## Ga3AlP4 (space group P-43m), interstitial Cl, an ordered alloy
r2SCAN results
Q_Bader(Cl), q = +1: -0.77 e
Q_Bader(Cl), q = -1: -0.86 e